Simulation summary

harmonic transition-state theory on RPBE//rev-vdW-DF2 predicts that loss of one Cl atom from adsorbed SiClCH3 to the surface, forming SiCH3* and Cl*, on Si-terminated TiSi2 (C54) (111) has a log10 of the forward rate coefficient in s⁻¹ at 200 °C of 8.6, a log10 of the forward rate coefficient in s⁻¹ at 300 °C of 9.3, a log10 of the forward rate coefficient in s⁻¹ at 400 °C of 9.9 and a log10 of the reverse reaction rate per site in s⁻¹ at unit coverages and 300 °C of 11.0.